Computed values

| formula | symmetry | system | functional | remark | result | experiment |
|---|---|---|---|---|---|---|
| Cd2MnI6 | P-31m, No. 162 | - | HLE17 | - | CBM effective mass 1.54 m_0 | - |
| ScAl3GeO8 | Cm, No. 8 | - | LDA | doubtful: it includes the strain energy of another functional's geometry | alloy formation enthalpy from the C2/m parent compounds Al4GeO8 and Sc4GeO8 18.82 meV per atom | - |
| TaWNi | Ima2, No. 46 | - | GGA-PBEsol | - | K_0 272 GPa | - |
| thallium(III) phosphate | I-4, No. 82 | - | GGA-PBEsol | - | calculated band gap 2.12 eV | - |
| MgCd2InPd6Si2 | R3m, No. 160 | - | HSE03 | - | volume 16.5 Å^3/atom | - |
| Al2NP | R3m, No. 160 | biaxially strained by -1.5% in the (0001) plane | r²SCAN | - | (0001) out-of-plane strain 0.609 % | - |
| hexagonal tungsten disilicide | - | - | HSE | - | calculated band gap 0.42 eV | WSi2 (hexagonal, P6222): band gap = 0.4 eV (film, thermal gap from intrinsic region above 800 K, metastable phase, sheet resistivity vs temperature) |
| hafnium tungstate | P-3m1, No. 164 | - | rVV10 | doubtful: it relaxed to a cell whose proportions differ from the given one's by over 8% | volume 16.1 Å^3/atom | - |
| Sb4SSe3Te2 | R3m | - | r²SCAN+D3(BJ) | - | wavenumber of the lowest-lying optical phonon at the Brillouin zone centre (negative if imaginary) 11.79 cm-1 | - |
| LiZnH3 | R-3c, No. 167 | - | GGA-PBEsol | - | shear modulus (VRH average) 18.11 GPa; VRH Young's modulus 44.76 GPa; ω_max(Γ) of the simulation cell 1650 cm-1; ν_VRH 0.236; longitudinal acoustic velocity (polycrystalline average) 4.378 km/s; isotropic aggregate V_S 2.574 km/s | - |
| Na2ZnO2 | I4/mmm, No. 139 | - | PBEsol+D3(BJ) | - | ΔE_f -1.49 eV atom⁻¹ | Na2ZnO2 (phase not stated): formation enthalpy = -188 kcal/mol (298 K) |
| SrTa2S6 | P-31m, No. 162 | - | r²SCAN+D3(BJ) | doubtful | CBM effective mass 1.24 m_0 | - |
| LiSr2CuO4 | P4/mmm | - | PBEsol+DMFT | - | calculated band gap 1.49 eV | - |
| zinc-blende beryllium oxide | - | - | HSE06+BSE | - | E_B of the lowest-lying direct exciton 0.630 eV; first bright exciton energy E_X 8.788 eV; refractive index n at 589 nm with electron-hole interaction 1.824 | BeO (bromellite (wurtzite type), P63mc): refractive index = 1.719 (at 589 nm); BeO (wurtzite, P63mc): exciton binding energy = 175 meV |
| β-Nb2N | P-31m | - | r²SCAN | - | ρ(300 K) 32.9 μΩ·cm | Nb2N (phase not stated): resistivity = 142 μΩ cm (293 K) |
| NbOsSb | F-43m, No. 216 | - | RPA@r²SCAN | - | ΔE_f -0.32 eV atom⁻¹ | - |
| PtTe | R-3m, No. 166 | - | LDA | - | DOS within ~0.2 eV of E_F 0.469 states/eV per atom; average electron speed at the Fermi level 7.906 10⁵ m/s | - |
| CaMg2PAs | P3m1, No. 156 | - | vdW-DF3-opt1 | - | volume 22.0 Å^3/atom | - |
| MgZn3S2Se2 | R3m | - | GGA-PBEsol | - | wavenumber of the lowest-lying optical phonon at the Brillouin zone centre (negative if imaginary) -74.84 cm-1 | - |
| silver plumbite | C2/c, No. 15 | biaxially strained by +1.2% in the (010) plane | PET-OMat-S (machine-learned potential) | - | E_strained − E_unstrained 1.222 meV per atom; mean biaxial stress (tension positive) 0.889 GPa | - |
| cubic spinel zinc gallate | - | uniaxial strain ∥ [110]: -1.5% | B1WC | - | calculated direct band gap 4.279 eV | - |
| Al4P2AsSb | I-42m, No. 121 | - | GGA-PBEsol | - | CBM effective mass 0.27 m_0 | - |
| SrGaB2O6 | R-3, No. 148 | - | LDA | - | DOS within ~0.4 eV of E_F 0.575 states/eV per atom | - |
| W2RuPt | P4/mmm, No. 123 | - | LDA | doubtful | DOS within ~0.2 eV of E_F 0.471 states/eV per atom | - |